Computed values

| compound | system | method | Si-Ge distance at the transition state (a bond that the reaction forms) [Å] | Si-H distance at the transition state (a bond that the reaction forms, shorter of two) [Å] | Si-H distance at the transition state (a bond that the reaction forms, longer of two) [Å] | Si-Si distance at the transition state (a bond that the reaction breaks) [Å] | Si-H distance at the transition state (a bond that the reaction breaks) [Å] | Ge-H distance at the transition state (a bond that the reaction breaks) [Å] |
|---|---|---|---|---|---|---|---|---|
| (2×1) phase of H-covered Si(001) | reaction Si3H8(g) + H* → SiH3* + Si2H6(g) (exchange with a surface group; the molecule's Si atom gives one of its own H atoms to the leaving group, and takes the surface's) at a surface Ge atom next to Si, 2.36 nm² supercell | r2SCAN+rVV10 | 3.42 | 1.59 | 2.05 | 2.94 | 1.71 | 1.59 |